DFT results

## HfO8Ti3 (space group No. 71)
PBE+U+D3(BJ) results
remark: doubtful: the cell and its end members may not have kept one structure
mixing enthalpy with respect to P42/mnm TiO2 and P42/mnm HfO2: 17.47 meV per atom

## HfO4Ti (space group No. 109)
r2SCAN results
remark: doubtful: the cell and its end members may not have kept one structure
mixing enthalpy with respect to P42/mnm TiO2 and P42/mnm HfO2: 19.65 meV per atom